Simulation summary

surface reaction Ru(dmbd)(CO)3* -> Ru(CO)3* + dmbd* over the (10-15) facet of Ru precovered with 5.9 NH per nm², 1.69 nm² cell, dmbd: 2,3-dimethylbutadiene
functional: optB88-vdW//rev-vdW-DF2
remark: the same calculation in rev-vdW-DF2 missed its lab check on clean surfaces' barriers; the layer rearranges into a higher form than its reference, and a lower one may exist; an adsorbed state may be short-lived; the search may have missed a lower arrangement of the layer
activation barrier from the adsorbed reactant: 0.74 eV

the reaction Rh(acac)(cod)* → Rh(acac)* + cod* on Rh(111) precovered with 23.5 B per nm², 1.57 nm² cell, acac: acetylacetonate, cod: 1,5-cyclooctadiene
functional: RPBE//rev-vdW-DF2
remark: the surface itself rearranges; an adsorbed state may be short-lived; the layer has a lower arrangement that the search missed; the barrier may be far too high, as the path may not begin at the reactant's lowest pose; the layer rearranges into a higher form than its reference, and a lower one may exist; the search may have missed a lower arrangement of the layer; the path may rise further; only an estimate, as no saddle converged
activation barrier from the adsorbed reactant: 0.42 eV

dissociation of adsorbed Ir(cod)(Cp) into adsorbed Ir(cyclo[CCHCHCHCH])(cod) and adsorbed H on Ir(211), cod: 1,5-cyclooctadiene
functional: RPBE//rev-vdW-DF2
remark: an adsorbate's ring lies on the surface, and has nearly left its metal; the barrier may be far too high, as the path may not begin at the reactant's lowest pose; DFT didn't follow the whole path
activation barrier from the adsorbed reactant: 1.33 eV

dissociation of adsorbed CH3CH2I into adsorbed CH3CHI and H on PF3-precovered Mo(110) (3.6 PF3 per nm²), slab cell with a surface area of 1.12 nm²
functional: RPBE//rev-vdW-DF2
remark: the path may rise further; only an estimate, as no saddle converged; further bonds break past the saddle; the top lies below the separated reactants or products
activation barrier from the adsorbed reactant: 1.02 eV
reverse activation barrier from the separately adsorbed products: -0.52 eV